Computed values

Crystal, System, Method, Remark, Result
reaction N2* → 2 N* on Si-terminated NbSi2(10-12) precovered with 5.9 N per nm², 1.53 nm² cell, r²SCAN+rVV10//rev-vdW-DF2, not checked against measurements; the surface itself rearranges; the layer rearranges into a lower form than its reference, energy of reaction with all species adsorbed separately -1.20 eV
surface step SiI3OC(CH3)(CHC(CH3)(O))* → acac* + SiI3* on the Co/Si-terminated CoSi2(110) surface, acac: acetylacetonate, rev-vdW-DF2, "a lower path, on which other bonds change too, may exist", "d_TS(O-Si), breaking bond 2.01 Å; absolute value of the transition-state imaginary frequency, frozen slab 61 1/cm; net Bader charge on the adsorbate in the activated complex -2.05 e; E_ZPE(TS) − E_ZPE(IS) -0.05 eV"
amorphous Y2Si2O7 network, "one H2O molecule, at one cell's bottleneck, in a ring of 3 Y, 3 Si and 6 O atoms, centred 1.95 Å from the nearest atom of the undisturbed glass, closest contact H to O 1.47 Å", transition-state theory on r²SCAN+rVV10, "not checked against measurements; a learned potential made the glass; may hold only below about 10^-6 Pa; for the intact gas, which may also react with the glass; a lower path may be missing; uncertain by an order of magnitude or more; a real film may be far more permeable", decimal logarithm of the permeability P (mol m⁻¹ s⁻¹ Pa⁻¹) of that simulation cell in the dilute-gas limit at 25 °C -32.3
amorphous In-Zn oxide (In:Zn = 1:5), "Zn atom (bonded to 4 O and 1 H; to 4 O without the defect; 1.87 Å from the defect) at interstitial H (charge -1; as H on metal; nearest metals Zn at 1.6 Å, Zn at 1.9 Å, Zn at 2.1 Å, Zn at 3.0 Å and Zn at 3.1 Å)", r2SCAN, "such values missed their lab check; a learned potential made the glass; usually not the lowest form at this charge; the sign means little, as η is near 1", ⁶⁷Zn NQCC (C_Q) 15.7 MHz; asymmetry η_Q of the quadrupole coupling tensor 0.98